Compound, Symmetry, Case, Method, Remark, Result
quartz (SiO2), "P3221, trigonal", "zirconium dopant on a silicon site next to a hafnium dopant on a silicon site, lowest-energy configuration for each charge state", hybrid DFT (HSE06), the supercell may bias an open shell's anisotropy; depends on the cell's size; not checked against measurements, "formation energy change ΔE_form at the VBM for defect charge +1 and a -1.5% hydrostatic change in cell volume 62 meV; formation energy change ΔE_form at the VBM for defect charge +1 and a +1.5% hydrostatic change in cell volume -50 meV; E_form(ε_biax = -2%) − E_form(ε_biax = 0), (001) plane, q = +1, EF = EV 177 meV; E_form(ε_biax = +2%) − E_form(ε_biax = 0), (001) plane, q = +1, EF = EV -124 meV; formation energy at -1% strain under [100] uniaxial stress relative to the unstrained crystal, charge state +1, energetically most favourable orientation, Fermi level at the valence band maximum 3 meV; formation energy at +1% strain under [100] uniaxial stress relative to the unstrained crystal, charge state +1, energetically most favourable orientation, Fermi level at the valence band maximum -54 meV"
polar orthorhombic HfO2, "Pca21, orthorhombic", "interstitial hydrogen atom next to a scandium dopant on a hafnium site, lowest-energy configuration for each charge state", hybrid DFT (HSE06), not checked against measurements, "formation energy change ΔE_form at the VBM for defect charge -2 and a -1.5% hydrostatic change in cell volume 96 meV; formation energy change ΔE_form at the VBM for defect charge -2 and a +1.5% hydrostatic change in cell volume -90 meV; E_form(ε_biax = -2%) − E_form(ε_biax = 0), (001) plane, q = -2, EF = EV -26 meV; E_form(ε_biax = +2%) − E_form(ε_biax = 0), (001) plane, q = -2, EF = EV -74 meV; change in defect formation energy at -1% strain under uniaxial stress along [100], charge state -2, Fermi level at the VBM -54 meV; change in defect formation energy at +1% strain under uniaxial stress along [100], charge state -2, Fermi level at the VBM 46 meV"
cubic Y2O3, -, "interstitial oxygen next to a silicon dopant on an yttrium site, lowest-energy configuration for each charge state", hybrid DFT (HSE06), not checked against measurements, "formation energy change ΔE_form at the VBM for defect charge +1 and a -1.5% hydrostatic change in cell volume -47 meV; formation energy change ΔE_form at the VBM for defect charge +1 and a +1.5% hydrostatic change in cell volume 37 meV; formation energy shift for q = +1 at EF = EV under -2% in-plane biaxial strain on (001), energetically preferred orientation -100 meV; formation energy shift for q = +1 at EF = EV under +2% in-plane biaxial strain on (001), energetically preferred orientation 53 meV; formation energy at -1% strain under [110] uniaxial stress relative to the unstrained crystal, charge state +1, energetically most favourable orientation, Fermi level at the valence band maximum -57 meV; formation energy at +1% strain under [110] uniaxial stress relative to the unstrained crystal, charge state +1, energetically most favourable orientation, Fermi level at the valence band maximum -25 meV"
4H-SiC, "P63mc, hexagonal", "vanadium dopant on a silicon site next to a beryllium dopant on a silicon site, lowest-energy configuration for each charge state", hybrid DFT (HSE06), not checked against measurements, "formation energy change ΔE_form at the VBM for defect charge -2 and a -1.5% hydrostatic change in cell volume 61 meV; formation energy change ΔE_form at the VBM for defect charge -2 and a +1.5% hydrostatic change in cell volume -65 meV; E_form(ε_biax = -2%) − E_form(ε_biax = 0), (001) plane, q = -2, EF = EV 74 meV; E_form(ε_biax = +2%) − E_form(ε_biax = 0), (001) plane, q = -2, EF = EV -493 meV; formation energy at -1% strain under [100] uniaxial stress relative to the unstrained crystal, charge state -2, energetically most favourable orientation, Fermi level at the valence band maximum -89 meV; formation energy at +1% strain under [100] uniaxial stress relative to the unstrained crystal, charge state -2, energetically most favourable orientation, Fermi level at the valence band maximum -139 meV"
sapphire (Al2O3), -, "magnesium dopant on an aluminum site next to a hafnium dopant on an aluminum site, lowest-energy configuration for each charge state", hybrid DFT (HSE06), not checked against measurements, "ΔE^f (q = 0, hydrostatic, ΔV/V0 = -1.5%) 346 meV; ΔE^f (q = 0, hydrostatic, ΔV/V0 = +1.5%) -338 meV; change in defect formation energy at -2% biaxial strain in the (001) plane for charge state 0 770 meV; change in defect formation energy at +2% biaxial strain in the (001) plane for charge state 0 -744 meV; strain-induced shift in formation energy for the lowest-energy defect orientation, uniaxial stress along [100], -1% strain, q = 0 124 meV; strain-induced shift in formation energy for the lowest-energy defect orientation, uniaxial stress along [100], +1% strain, q = 0 -142 meV"
wurtzite AlN, -, "yttrium dopant on an aluminum site next to a magnesium dopant on an aluminum site, lowest-energy configuration for each charge state", hybrid DFT (HSE06), not checked against measurements, "ΔE^f (q = 0, hydrostatic, ΔV/V0 = -1.5%) 327 meV; ΔE^f (q = 0, hydrostatic, ΔV/V0 = +1.5%) -321 meV; change in defect formation energy at -2% biaxial strain in the (001) plane for charge state 0 842 meV; change in defect formation energy at +2% biaxial strain in the (001) plane for charge state 0 -898 meV; strain-induced shift in formation energy for the lowest-energy defect orientation, uniaxial stress along [100], -1% strain, q = 0 143 meV; strain-induced shift in formation energy for the lowest-energy defect orientation, uniaxial stress along [100], +1% strain, q = 0 -165 meV"
monoclinic ZrO2, P21/c, "La on Zr's site next to a vacancy of O, in its lowest form at each charge", hybrid DFT (HSE06), not checked against measurements, "formation energy change ΔE_form at the VBM for defect charge -1 and a -1.5% hydrostatic change in cell volume 174 meV; formation energy change ΔE_form at the VBM for defect charge -1 and a +1.5% hydrostatic change in cell volume -172 meV; E_form(ε_biax = -2%) − E_form(ε_biax = 0), (001) plane, q = -1, EF = EV 398 meV; E_form(ε_biax = +2%) − E_form(ε_biax = 0), (001) plane, q = -1, EF = EV -380 meV; change in defect formation energy at -1% strain under uniaxial stress along [100], charge state -1, Fermi level at the VBM 72 meV; change in defect formation energy at +1% strain under uniaxial stress along [100], charge state -1, Fermi level at the VBM -80 meV"
wurtzite GaN, -, "niobium dopant on a gallium site, lowest-energy configuration for each charge state", hybrid DFT (HSE06), not checked against measurements, "formation energy change ΔE_form at the VBM for defect charge +2 and a -1.5% hydrostatic change in cell volume 119 meV; formation energy change ΔE_form at the VBM for defect charge +2 and a +1.5% hydrostatic change in cell volume -115 meV; E_form(ε_biax = -2%) − E_form(ε_biax = 0), (001) plane, q = +2, EF = EV 426 meV; E_form(ε_biax = +2%) − E_form(ε_biax = 0), (001) plane, q = +2, EF = EV -148 meV; formation energy at -1% strain under [100] uniaxial stress relative to the unstrained crystal, charge state +2, energetically most favourable orientation, Fermi level at the valence band maximum 145 meV; formation energy at +1% strain under [100] uniaxial stress relative to the unstrained crystal, charge state +2, energetically most favourable orientation, Fermi level at the valence band maximum -1 meV"
α-quartz GeO2, "P3121, trigonal", "oxygen vacancy next to a fluorine dopant on an oxygen site, lowest-energy configuration for each charge state", hybrid DFT (HSE06), not checked against measurements, "formation energy change ΔE_form at the VBM for defect charge -1 and a -1.5% hydrostatic change in cell volume -59 meV; formation energy change ΔE_form at the VBM for defect charge -1 and a +1.5% hydrostatic change in cell volume 60 meV; E_form(ε_biax = -2%) − E_form(ε_biax = 0), (001) plane, q = -1, EF = EV -122 meV; E_form(ε_biax = +2%) − E_form(ε_biax = 0), (001) plane, q = -1, EF = EV 98 meV; formation energy at -1% strain under [100] uniaxial stress relative to the unstrained crystal, charge state -1, energetically most favourable orientation, Fermi level at the valence band maximum -27 meV; formation energy at +1% strain under [100] uniaxial stress relative to the unstrained crystal, charge state -1, energetically most favourable orientation, Fermi level at the valence band maximum 0 meV"
zinc-blende InP, -, "interstitial hydrogen atom next to a selenium dopant on a phosphorus site, lowest-energy configuration for each charge state", hybrid DFT (HSE06), -, "ΔE^f (q = 0, hydrostatic, ΔV/V0 = -1.5%) 68 meV; ΔE^f (q = 0, hydrostatic, ΔV/V0 = +1.5%) -68 meV; ΔEf at -2% biaxial strain in the (001) plane, lowest-energy defect orientation, q = 0 86 meV; ΔEf at +2% biaxial strain in the (001) plane, lowest-energy defect orientation, q = 0 -82 meV; strain-induced shift in formation energy for the lowest-energy defect orientation, uniaxial stress along [110], -1% strain, q = 0 19 meV; strain-induced shift in formation energy for the lowest-energy defect orientation, uniaxial stress along [110], +1% strain, q = 0 -24 meV"
ordered Hf0.5Zr0.5O2, "Pc, monoclinic", "lanthanum dopant on a hafnium site next to a fluorine dopant on an oxygen site, ordered alloy, lowest-energy configuration for each charge state", hybrid DFT (HSE06), not checked against measurements, "ΔE^f (q = 0, hydrostatic, ΔV/V0 = -1.5%) 280 meV; ΔE^f (q = 0, hydrostatic, ΔV/V0 = +1.5%) -274 meV; change in defect formation energy at -2% biaxial strain in the (001) plane for charge state 0 506 meV; change in defect formation energy at +2% biaxial strain in the (001) plane for charge state 0 -477 meV; formation energy relative to the unstrained crystal at -1% strain under [100] uniaxial stress, defect charge 0 68 meV; formation energy relative to the unstrained crystal at +1% strain under [100] uniaxial stress, defect charge 0 -66 meV"
zinc-blende AlAs, F-43m, "Ni on Al's site, in its lowest form at each charge", hybrid DFT (HSE06), not checked against measurements, "formation energy change ΔE_form at the VBM for defect charge -1 and a -1.5% hydrostatic change in cell volume -15 meV; formation energy change ΔE_form at the VBM for defect charge -1 and a +1.5% hydrostatic change in cell volume 11 meV; formation energy shift for q = -1 at EF = EV under -2% in-plane biaxial strain on (001), energetically preferred orientation -123 meV; formation energy shift for q = -1 at EF = EV under +2% in-plane biaxial strain on (001), energetically preferred orientation -150 meV; formation energy at -1% strain under [110] uniaxial stress relative to the unstrained crystal, charge state -1, energetically most favourable orientation, Fermi level at the valence band maximum -80 meV; formation energy at +1% strain under [110] uniaxial stress relative to the unstrained crystal, charge state -1, energetically most favourable orientation, Fermi level at the valence band maximum -54 meV"
CaF2, "Fm-3m, cubic", "interstitial fluorine next to a lanthanum dopant on a calcium site, lowest-energy configuration for each charge state", hybrid DFT (HSE06), the supercell may bias an open shell's anisotropy; not checked against measurements, "formation energy change ΔE_form at the VBM for defect charge +1 and a -1.5% hydrostatic change in cell volume 134 meV; formation energy change ΔE_form at the VBM for defect charge +1 and a +1.5% hydrostatic change in cell volume -128 meV; formation energy shift for q = +1 at EF = EV under -2% in-plane biaxial strain on (001), energetically preferred orientation 316 meV; formation energy shift for q = +1 at EF = EV under +2% in-plane biaxial strain on (001), energetically preferred orientation -154 meV; formation energy at -1% strain under [110] uniaxial stress relative to the unstrained crystal, charge state +1, energetically most favourable orientation, Fermi level at the valence band maximum 26 meV; formation energy at +1% strain under [110] uniaxial stress relative to the unstrained crystal, charge state +1, energetically most favourable orientation, Fermi level at the valence band maximum -34 meV"
zinc-blende ZnS, -, "sodium dopant on a zinc site next to a silver dopant on a zinc site, lowest-energy configuration for each charge state", hybrid DFT (HSE06), not checked against measurements, "formation energy change ΔE_form at the VBM for defect charge -1 and a -1.5% hydrostatic change in cell volume 131 meV; formation energy change ΔE_form at the VBM for defect charge -1 and a +1.5% hydrostatic change in cell volume -131 meV; formation energy shift for q = -1 at EF = EV under -2% in-plane biaxial strain on (001), energetically preferred orientation 3 meV; formation energy shift for q = -1 at EF = EV under +2% in-plane biaxial strain on (001), energetically preferred orientation -298 meV; formation energy at -1% strain under [110] uniaxial stress relative to the unstrained crystal, charge state -1, energetically most favourable orientation, Fermi level at the valence band maximum -50 meV; formation energy at +1% strain under [110] uniaxial stress relative to the unstrained crystal, charge state -1, energetically most favourable orientation, Fermi level at the valence band maximum -81 meV"
diamond-cubic Ge, Fd-3m, "Fe on Ge's site, in its lowest form at each charge", hybrid DFT (HSE06), -, "formation energy change ΔE_form at the VBM for defect charge -2 and a -1.5% hydrostatic change in cell volume 31 meV; formation energy change ΔE_form at the VBM for defect charge -2 and a +1.5% hydrostatic change in cell volume -34 meV; formation energy shift for q = -2 at EF = EV under -2% in-plane biaxial strain on (001), energetically preferred orientation -195 meV; formation energy shift for q = -2 at EF = EV under +2% in-plane biaxial strain on (001), energetically preferred orientation -449 meV; formation energy at -1% strain under [110] uniaxial stress relative to the unstrained crystal, charge state -2, energetically most favourable orientation, Fermi level at the valence band maximum -132 meV; formation energy at +1% strain under [110] uniaxial stress relative to the unstrained crystal, charge state -2, energetically most favourable orientation, Fermi level at the valence band maximum -107 meV"
Si-I, -, "interstitial nitrogen atom next to a substitutional sulfur atom, lowest-energy configuration for each charge state", hybrid DFT (HSE06), -, "formation energy change ΔE_form at the VBM for defect charge +1 and a -1.5% hydrostatic change in cell volume 96 meV; formation energy change ΔE_form at the VBM for defect charge +1 and a +1.5% hydrostatic change in cell volume -97 meV; formation energy shift for q = +1 at EF = EV under -2% in-plane biaxial strain on (001), energetically preferred orientation 86 meV; formation energy shift for q = +1 at EF = EV under +2% in-plane biaxial strain on (001), energetically preferred orientation -96 meV; formation energy at -1% strain under [110] uniaxial stress relative to the unstrained crystal, charge state +1, energetically most favourable orientation, Fermi level at the valence band maximum 42 meV; formation energy at +1% strain under [110] uniaxial stress relative to the unstrained crystal, charge state +1, energetically most favourable orientation, Fermi level at the valence band maximum -96 meV"
zinc-blende ZnSe, F-43m, "Sc on Zn's site, in its lowest form at each charge", hybrid DFT (HSE06), not checked against measurements, "formation energy change ΔE_form at the VBM for defect charge +1 and a -1.5% hydrostatic change in cell volume 84 meV; formation energy change ΔE_form at the VBM for defect charge +1 and a +1.5% hydrostatic change in cell volume -81 meV; E_form(ε_biax = -2%) − E_form(ε_biax = 0), (001) plane, q = +1, EF = EV 146 meV; E_form(ε_biax = +2%) − E_form(ε_biax = 0), (001) plane, q = +1, EF = EV -2 meV; change in defect formation energy at -1% strain under uniaxial stress along [110], charge state +1, Fermi level at the VBM 67 meV; change in defect formation energy at +1% strain under uniaxial stress along [110], charge state +1, Fermi level at the VBM 1 meV"
anatase TiO2, -, "yttrium dopant on a titanium site next to an aluminum dopant on a titanium site, lowest-energy configuration for each charge state", hybrid DFT (HSE06), not checked against measurements, "formation energy change ΔE_form at the VBM for defect charge -2 and a -1.5% hydrostatic change in cell volume 240 meV; E_form(ε_biax = -2%) − E_form(ε_biax = 0), (001) plane, q = -2, EF = EV 449 meV; formation energy at -1% strain under [100] uniaxial stress relative to the unstrained crystal, charge state -2, energetically most favourable orientation, Fermi level at the valence band maximum 91 meV"
C, Fd-3m, "As on C's site next to interstitial C, in its lowest form at each charge", hybrid DFT (HSE06), -, "formation energy change ΔE_form at the VBM for defect charge -1 and a -1.5% hydrostatic change in cell volume 932 meV; formation energy change ΔE_form at the VBM for defect charge -1 and a +1.5% hydrostatic change in cell volume -909 meV; formation energy shift for q = -1 at EF = EV under -2% in-plane biaxial strain on (001), energetically preferred orientation 1077 meV; formation energy shift for q = -1 at EF = EV under +2% in-plane biaxial strain on (001), energetically preferred orientation -2832 meV; formation energy at -1% strain under [110] uniaxial stress relative to the unstrained crystal, charge state -1, energetically most favourable orientation, Fermi level at the valence band maximum 202 meV; formation energy at +1% strain under [110] uniaxial stress relative to the unstrained crystal, charge state -1, energetically most favourable orientation, Fermi level at the valence band maximum -787 meV"
BN, "F-43m, cubic", "silicon dopant on a boron site next to a beryllium dopant on a boron site, lowest-energy configuration for each charge state", hybrid DFT (HSE06), not checked against measurements, "ΔE^f (q = 0, hydrostatic, ΔV/V0 = -1.5%) 345 meV; ΔE^f (q = 0, hydrostatic, ΔV/V0 = +1.5%) -338 meV; ΔEf at -2% biaxial strain in the (001) plane, lowest-energy defect orientation, q = 0 674 meV; ΔEf at +2% biaxial strain in the (001) plane, lowest-energy defect orientation, q = 0 -726 meV; strain-induced shift in formation energy for the lowest-energy defect orientation, uniaxial stress along [110], -1% strain, q = 0 162 meV; strain-induced shift in formation energy for the lowest-energy defect orientation, uniaxial stress along [110], +1% strain, q = 0 -190 meV"
zinc-blende GaAs, -, "rhodium dopant on a gallium site, lowest-energy configuration for each charge state", hybrid DFT (HSE06), -, "formation energy change ΔE_form at the VBM for defect charge +1 and a -1.5% hydrostatic change in cell volume -21 meV; formation energy change ΔE_form at the VBM for defect charge +1 and a +1.5% hydrostatic change in cell volume 20 meV; formation energy shift for q = +1 at EF = EV under -2% in-plane biaxial strain on (001), energetically preferred orientation -79 meV; formation energy shift for q = +1 at EF = EV under +2% in-plane biaxial strain on (001), energetically preferred orientation 96 meV; formation energy at -1% strain under [110] uniaxial stress relative to the unstrained crystal, charge state +1, energetically most favourable orientation, Fermi level at the valence band maximum 31 meV; formation energy at +1% strain under [110] uniaxial stress relative to the unstrained crystal, charge state +1, energetically most favourable orientation, Fermi level at the valence band maximum -10 meV"
beta-Ga2O3, C2/m, "vanadium (V, which isn't a vacancy) on Ga's site, in its lowest form at each charge", hybrid DFT (HSE06), the supercell may bias an open shell's anisotropy; not checked against measurements, "formation energy change ΔE_form at the VBM for defect charge +1 and a -1.5% hydrostatic change in cell volume -16 meV; formation energy change ΔE_form at the VBM for defect charge +1 and a +1.5% hydrostatic change in cell volume 16 meV; E_form(ε_biax = -2%) − E_form(ε_biax = 0), (001) plane, q = +1, EF = EV -48 meV; E_form(ε_biax = +2%) − E_form(ε_biax = 0), (001) plane, q = +1, EF = EV 140 meV; change in defect formation energy at -1% strain under uniaxial stress along [100], charge state +1, Fermi level at the VBM -21 meV; change in defect formation energy at +1% strain under uniaxial stress along [100], charge state +1, Fermi level at the VBM 23 meV"
rhombohedral LaAlO3, R-3c, "Ca on La's site next to interstitial H, in its lowest form at each charge", hybrid DFT (HSE06), "rough, as the host's stress is far from linear; not checked against measurements", "ΔE^f (q = 0, hydrostatic, ΔV/V0 = -1.5%) 20 meV; ΔE^f (q = 0, hydrostatic, ΔV/V0 = +1.5%) -23 meV; change in defect formation energy at +2% biaxial strain in the (001) plane for charge state 0 -92 meV; strain-induced shift in formation energy for the lowest-energy defect orientation, uniaxial stress along [100], +1% strain, q = 0 -2 meV"
cubic GaP, -, "phosphorus vacancy next to a cadmium dopant on a gallium site, lowest-energy configuration for each charge state", hybrid DFT (HSE06), the spin is unsure; not checked against measurements, "formation energy change ΔE_form at the VBM for defect charge -2 and a -1.5% hydrostatic change in cell volume -119 meV; formation energy change ΔE_form at the VBM for defect charge -2 and a +1.5% hydrostatic change in cell volume 100 meV; formation energy shift for q = -2 at EF = EV under -2% in-plane biaxial strain on (001), energetically preferred orientation -705 meV; formation energy shift for q = -2 at EF = EV under +2% in-plane biaxial strain on (001), energetically preferred orientation -291 meV; formation energy at -1% strain under [110] uniaxial stress relative to the unstrained crystal, charge state -2, energetically most favourable orientation, Fermi level at the valence band maximum -260 meV; formation energy at +1% strain under [110] uniaxial stress relative to the unstrained crystal, charge state -2, energetically most favourable orientation, Fermi level at the valence band maximum -100 meV"
periclase (MgO), -, "magnesium vacancy next to an aluminum dopant on a magnesium site, lowest-energy configuration for each charge state", hybrid DFT (HSE06), the supercell may bias an open shell's anisotropy; not checked against measurements, "ΔE^f (q = 0, hydrostatic, ΔV/V0 = -1.5%) -45 meV; ΔE^f (q = 0, hydrostatic, ΔV/V0 = +1.5%) 38 meV; ΔEf at -2% biaxial strain in the (001) plane, lowest-energy defect orientation, q = 0 -128 meV; ΔEf at +2% biaxial strain in the (001) plane, lowest-energy defect orientation, q = 0 26 meV; strain-induced shift in formation energy for the lowest-energy defect orientation, uniaxial stress along [110], -1% strain, q = 0 -32 meV; strain-induced shift in formation energy for the lowest-energy defect orientation, uniaxial stress along [110], +1% strain, q = 0 -3 meV"
zincite (ZnO), -, "interstitial lithium atom next to a lithium dopant on a zinc site, lowest-energy configuration for each charge state", hybrid DFT (HSE06), not checked against measurements, "ΔE^f (q = 0, hydrostatic, ΔV/V0 = -1.5%) 28 meV; ΔE^f (q = 0, hydrostatic, ΔV/V0 = +1.5%) -32 meV; change in defect formation energy at -2% biaxial strain in the (001) plane for charge state 0 26 meV; change in defect formation energy at +2% biaxial strain in the (001) plane for charge state 0 -39 meV; strain-induced shift in formation energy for the lowest-energy defect orientation, uniaxial stress along [100], -1% strain, q = 0 -8 meV; strain-induced shift in formation energy for the lowest-energy defect orientation, uniaxial stress along [100], +1% strain, q = 0 -11 meV"
zinc-blende CdTe, F-43m, "vacancy of Te, in its lowest form at each charge", hybrid DFT (HSE06), not checked against measurements, "ΔE^f (q = 0, hydrostatic, ΔV/V0 = -1.5%) -90 meV; ΔE^f (q = 0, hydrostatic, ΔV/V0 = +1.5%) 65 meV; ΔEf at -2% biaxial strain in the (001) plane, lowest-energy defect orientation, q = 0 -158 meV; ΔEf at +2% biaxial strain in the (001) plane, lowest-energy defect orientation, q = 0 22 meV; strain-induced shift in formation energy for the lowest-energy defect orientation, uniaxial stress along [110], -1% strain, q = 0 -67 meV; strain-induced shift in formation energy for the lowest-energy defect orientation, uniaxial stress along [110], +1% strain, q = 0 -2 meV"
CuAu-type In0.5Ga0.5As, -, "tellurium dopant on an arsenic site next to a beryllium dopant on a gallium site, ordered alloy, lowest-energy configuration for each charge state", hybrid DFT (HSE06), not checked against measurements, "ΔE^f (q = 0, hydrostatic, ΔV/V0 = -1.5%) -8 meV; ΔE^f (q = 0, hydrostatic, ΔV/V0 = +1.5%) 6 meV; change in defect formation energy at -2% biaxial strain in the (001) plane for charge state 0 -15 meV; change in defect formation energy at +2% biaxial strain in the (001) plane for charge state 0 7 meV; formation enthalpy change of the defect in charge state 0 with uniaxial loading along the tetragonal-cell [100] direction to -1% strain, preferred orientation -12 meV; formation enthalpy change of the defect in charge state 0 with uniaxial loading along the tetragonal-cell [100] direction to +1% strain, preferred orientation -7 meV"
Au, "Fm-3m, cubic", substitutional beryllium atom, DFT (PBEsol), this method missed its lab check, "hydrostatic strain-induced shift in formation energy at ΔV/V = -1.5% -90 meV; hydrostatic strain-induced shift in formation energy at ΔV/V = +1.5% 76 meV; strain-induced change in formation energy for the most favourable defect orientation, (111) biaxial strain of +2% 12 meV; formation enthalpy change with uniaxial loading along [100] to -1% strain, for the preferred defect orientation -13 meV; formation enthalpy change with uniaxial loading along [100] to +1% strain, for the preferred defect orientation -11 meV"
A-type La2O3, -, "interstitial hydrogen atom next to a hafnium dopant on a lanthanum site, lowest-energy configuration for each charge state", hybrid DFT (HSE06), not checked against measurements, "formation energy change ΔE_form at the VBM for defect charge +2 and a -1.5% hydrostatic change in cell volume 40 meV; formation energy change ΔE_form at the VBM for defect charge +2 and a +1.5% hydrostatic change in cell volume -49 meV; E_form(ε_biax = -2%) − E_form(ε_biax = 0), (001) plane, q = +2, EF = EV -78 meV; E_form(ε_biax = +2%) − E_form(ε_biax = 0), (001) plane, q = +2, EF = EV 211 meV; formation energy at -1% strain under [100] uniaxial stress relative to the unstrained crystal, charge state +2, energetically most favourable orientation, Fermi level at the valence band maximum 32 meV; formation energy at +1% strain under [100] uniaxial stress relative to the unstrained crystal, charge state +2, energetically most favourable orientation, Fermi level at the valence band maximum -1 meV"
bcc Nb, -, substitutional lithium atom, DFT (PBEsol), this method makes the host too soft in shear; a doubtful electronic state; this method missed its lab check, "hydrostatic strain-induced shift in formation energy at ΔV/V = -1.5% -55 meV; hydrostatic strain-induced shift in formation energy at ΔV/V = +1.5% 44 meV; ΔEf at -2% biaxial strain in the (110) plane -74 meV; ΔEf at +2% biaxial strain in the (110) plane 17 meV; ΔE^f (σ ∥ [100], ε = -1%) -15 meV; ΔE^f (σ ∥ [100], ε = +1%) 5 meV"